Computed values

Task: estimate the DFT-r2SCAN result for Fe2Al3Si3 (P21/c).
Answer: net spin moment 0.00 μB/atom

Q: What does r2SCAN+rVV10 give for Sn3Ta2NbSe3S3 (P63)?
A: The net spin moment is 0.00 μB/atom.